Simulation summary

cubic MgS(100) on top of hexagonal BN(0001) was studied in r2SCAN+rVV10, where its work of separation equals 0.317 J/m², its shortest distance across equals 3.49 Å and its interface dipole equals 0.236 eV.
Within r2SCAN+rVV10, tetragonal BaSrTi2O6(100) [perovskite (110)] on top of tetragonal ZnF2(100) is found to have a work of separation of 1.52 J/m², a shortest distance across of 1.84 Å and an interface dipole of -0.902 eV.
the tetragonal MgF2(100)/cubic BeS(110) interface was studied in r2SCAN+rVV10 with HSE06 band edges, where its valence offset (film less substrate) equals -5.40 eV and its conduction offset (film less substrate) equals 0.155 eV.
the In0.5Ga0.5As/AlAs0.5625Sb0.4375 interface, pseudomorphic on InP(001) was studied in HSE06 with spin–orbit coupling, where its electron barrier from the first layer into the second equals 0.801 eV, its hole barrier from the first layer into the second equals 0.100 eV, its calculated first layer's gap equals 0.652 eV and its calculated second layer's gap equals 1.55 eV.
Within r2SCAN, L12 LuAl3 (Pm-3m) (partner: Mg(0001)) is found to have a work of adhesion to Mg(0001) by r2SCAN of 1.65 J/m².
cubic CsF(100) on top of spinel ZnRh2O4(100) was studied in r2SCAN+rVV10, where its work of separation equals 1.04 J/m², its shortest distance across equals 2.04 Å and its interface dipole equals -1.45 eV.
the cubic BaSnO3(100)/cubic BaZrO3(100) interface was studied in r2SCAN+rVV10 with HSE06 band edges, where its valence offset (film less substrate) equals -0.253 eV and its conduction offset (film less substrate) equals -2.35 eV.
the rock-salt MgO(100)/tetragonal SnO2(110) interface was studied in r2SCAN+rVV10 with HSE06 band edges, where its valence offset (film less substrate) equals 0.921 eV and its conduction offset (film less substrate) equals 4.76 eV.
Within r2SCAN, the In2AsP(001)–Au interface is found to have an interface energy of 0.384 J/m².
c-BN(110) contacted by rhombohedral Ni3Se2(01-12) was studied in r2SCAN+rVV10 with HSE06 band edges (remark: this method failed a lab check: a barrier's change between two metals on one substrate), where its electron barrier equals 2.74 eV and its hole barrier equals 3.05 eV.
Within r2SCAN+rVV10 with HSE06 band edges, Im-3m Mo(110) on Fd-3m MgAl2O4(100), fit 2 (remark: this method failed a lab check: a barrier's change between two metals on one substrate) is found to have an electron barrier of 2.61 eV and a hole barrier of 4.66 eV.
Within r2SCAN+rVV10 with HSE06 band edges, cubic SrS(100) contacted by tetragonal Zr5Te4(110) (remark: this method failed a lab check: a barrier's change between two metals on one substrate) is found to have an electron barrier of 0.859 eV and a hole barrier of 2.56 eV.
Ca2HfZrO6 (P42/n) was studied in r2SCAN, where its volume equals 13.0 Å³ per atom.
Within r2SCAN, Ti2PtBe2 (P4/mbm, #127) is found to have an energy of formation of -0.64 eV per atom.
Within r2SCAN+rVV10, cubic NaF(100) on top of tetragonal CaO2(001), fit 2 is found to have a work of separation of 0.325 J/m², a shortest distance across of 2.41 Å and an interface dipole of -0.302 eV.
the tetragonal ZnF2(110)/rhombohedral AlF3(10-14) interface was studied in r2SCAN+rVV10 with HSE06 band edges, where its valence offset (film less substrate) equals 1.48 eV and its conduction offset (film less substrate) equals -3.11 eV.
Within r2SCAN with HSE06 band edges, Dy on BeTe(001) (remark: this method failed a lab check: a barrier's change between two contacts on one III–V crystal; this method failed a lab check: a barrier's change between two nitrides or other such compounds on Si or Ge; 4f levels left out) is found to have an electron barrier of 0.854 eV and a hole barrier of 1.55 eV.
trigonal AgScSe2(10-10) contacted by body-centered tetragonal In(101) was studied in r2SCAN+rVV10 with HSE06 band edges (remark: this method failed a lab check: a barrier's change between two metals on one substrate), where its electron barrier equals 0.614 eV and its hole barrier equals 0.737 eV.
the orthorhombic MoO3(100)/orthorhombic K2S3(110) interface was studied in r2SCAN+rVV10 with HSE06 band edges, where its valence offset (film less substrate) equals -2.84 eV and its conduction offset (film less substrate) equals -2.00 eV.
Within r2SCAN+rVV10, Y8CN3 (R-3m) is found to have a volume of 21.4 Å³ per atom.
Within r2SCAN with HSE06 band edges, the AlAs(110)–TiN interface (remark: this method failed a lab check: a barrier's change between two contacts on one III–V crystal; this method failed a lab check: a barrier's change between two nitrides or other such compounds on Si or Ge) is found to have an electron barrier of 0.677 eV and a hole barrier of 1.32 eV.
Within r2SCAN+rVV10 with HSE06 band edges, trigonal MgI2(0001) contacted by marcasite-type CuSe2(010) (remark: this method failed a lab check: a barrier's change between two metals on one substrate) is found to have an electron barrier of 2.55 eV and a hole barrier of 1.59 eV.
Within r2SCAN, YSc2Hf6Al3 (P4/mmm, #123) is found to have an energy of formation of -0.16 eV per atom.
Within r2SCAN with HSE06 band edges, the InAs(100)–Pd2Si interface (remark: this method failed a lab check: a barrier's change between two contacts on one III–V crystal; this method failed a lab check: a barrier's change between two nitrides or other such compounds on Si or Ge) is found to have an electron barrier of -0.398 eV and a hole barrier of 0.647 eV.
1L-MoSe2/1L-ZrS2 was studied in r2SCAN+rVV10 with HSE06 band edges, where its electron barrier from the lower sheet into the upper equals 1.13 eV.
Within r2SCAN+rVV10 with HSE06 band edges, cubic Li2Se(111) contacted by Mn5Si3-type Y5Si3(0001) (remark: this method failed a lab check: a barrier's change between two metals on one substrate) is found to have an electron barrier of 0.751 eV and a hole barrier of 2.93 eV.
P-62m TaN(10-10) on P-4m2 Ga2AsP(112) [zincblende (110)], fit 4 was studied in r2SCAN+rVV10 with HSE06 band edges (remark: this method failed a lab check: a barrier's change between two metals on one substrate), where its electron barrier equals 0.977 eV and its hole barrier equals 0.783 eV.
cubic Co2MnSi(110) on top of orthorhombic SrHfO3(001) was studied in r2SCAN+rVV10, where its shortest distance across equals 1.89 Å and its interface dipole equals 1.41 eV.
Within r2SCAN+rVV10 with HSE06 band edges, the orthorhombic MoO3(100)/monoclinic V2O5(001) interface is found to have a valence offset (film less substrate) of 0.299 eV and a conduction offset (film less substrate) of 0.669 eV.
the TiO2(110) [P42/mnm]/rhombohedral CdCN2(01-12) interface was studied in r2SCAN+rVV10 with HSE06 band edges, where its valence offset (film less substrate) equals -1.34 eV and its conduction offset (film less substrate) equals -1.56 eV.
tetragonal Ba2Nb5O9(001) on top of cubic SrS(100) was studied in r2SCAN+rVV10, where its shortest distance across equals 2.51 Å and its interface dipole equals -0.00680 eV.
Within r2SCAN, NbW9 (P-1, #2) is found to have a shear modulus of 148 GPa and a Young's modulus of 382 GPa.